ZrPtS4 [P2/m], +0.5% uniaxial strain along [001] / TPSSh / theoretical min. direct gap: 1.643 eV